r²SCAN+rVV10 gives a shorted capacitor of polar (Pca21) Hf0.5Zr0.5O2 (001) between Mo(110) electrodes (8 cation planes thick, ordered alloy, bcc Mo strained to fit the film, abrupt single-domain model, polarization counted from cubic fluorite, with Al in place of all the outermost cations and 1/2 O removed for each outermost cation at its top interface, polarized away from the top interface, planes counted from the interface that the polarization points away from) (remark: not checked against measurements) a layer-projected DOS at the Fermi energy, cation layer 1 of 0.013 per eV per cation, a layer-projected DOS at the Fermi energy, cation layer 2 of 0.0051 per eV per cation, a layer-projected DOS at the Fermi energy, cation layer 3 of 0.00039 per eV per cation, a layer-projected DOS at the Fermi energy, cation layer 4 of 3.1e-05 per eV per cation, a layer-projected DOS at the Fermi energy, cation layer 5 of 4.6e-05 per eV per cation and a layer-projected DOS at the Fermi energy, cation layer 6 of 0.00060 per eV per cation.